m-HfO2, complex formed by substitutional Nb on the Hf site and a H interstitial defect, charge -1, C1 symmetry, local vibrational mode: the highest of 3, mainly a stretch of Nb-H
functional: DFT (r2SCAN)
isotope shift of the harmonic wavenumber (D in place of the defect's H): -508.1 cm-1
harmonic H/D wavenumber ratio (D in place of the defect's H): 1.403

alpha-GaN, complex formed by substitutional B on the Ga site and substitutional Ca on the Ga site, charge -1, Cs symmetry, local vibrational mode: the 7th highest of 8 found about its light atoms, in a phonon gap
functional: DFT (r2SCAN)
remark: its lab check passed, but had no case like this; the structure may be metastable in r2SCAN
isotope shift of the harmonic wavenumber (¹⁰B in place of ¹¹B at the defect's B): 4.6 cm-1

diamond cubic Si, complex formed by a substitutional S dopant and a N interstitial defect, charge 0, Cs symmetry, local vibrational mode: the 3rd highest of 3
functional: DFT (r2SCAN)
remark: a nearby empty level may soften the modes too much; may depend on the cell's size and k-points
isotope shift of the harmonic wavenumber (¹⁵N in place of ¹⁴N at the defect's N): -2.4 cm-1
isotope shift of the harmonic wavenumber (³⁰Si in place of ²⁸Si at a Si 1.77 Å from the defect's N): -10.7 cm-1

hexagonal La2O3 (P-3m1), complex formed by substitutional Al on the La site and a H interstitial defect, charge -1, Cs symmetry, local vibrational mode: the 7th highest of 7, mainly a stretch of O-Al
functional: DFT (r2SCAN)
remark: its lab check passed, but had no case like this
isotope shift of the harmonic wavenumber (¹⁸O in place of ¹⁶O at an O 1.81 Å from the defect's Al): -12.1 cm-1

BN (F-43m), S on N's site next to interstitial H, charge 0, C3v symmetry, local vibrational mode: the 2nd highest of 2, a bend or wag of H across its bond to B, 2-fold degenerate
functional: DFT (r2SCAN)
isotope shift of the harmonic wavenumber (D in place of the defect's H): -509.3 cm-1
harmonic H/D wavenumber ratio (D in place of the defect's H): 1.364

cubic Sc2O3, complex formed by substitutional N on the O site and substitutional N on the O site, charge +3, C1 symmetry, local vibrational mode: the only one, mainly a stretch of N-N
functional: DFT (r2SCAN)
remark: its lab check passed, but had no case like this
isotope shift of the harmonic wavenumber (¹⁵N in place of ¹⁴N at both of the defect's N): -64.2 cm-1

rhombohedral LaAlO3, complex formed by substitutional N on the O site and an Al vacancy, charge +1, C1 symmetry, local vibrational mode: the highest of 2, mainly a stretch of O-N
functional: DFT (r2SCAN)
remark: its lab check passed, but had no case like this
isotope shift of the harmonic wavenumber (¹⁵N in place of ¹⁴N at the defect's N): -20.7 cm-1
isotope shift of the harmonic wavenumber (¹⁸O in place of ¹⁶O at an O 1.34 Å from the defect's N): -20.4 cm-1

Cu2O (Pn-3m), complex formed by substitutional N on the O site and an O vacancy, charge -1, Cs but nearly C3v symmetry, local vibrational mode: the highest of 3
functional: DFT (r2SCAN)
remark: its lab check passed, but had no case like this; the structure may be metastable in r2SCAN
isotope shift of the harmonic wavenumber (¹⁵N in place of ¹⁴N at the defect's N): -19.2 cm-1